Simulation summary

PBEsol gives RbCsPtF6 [P312] a bulk modulus of 13 GPa.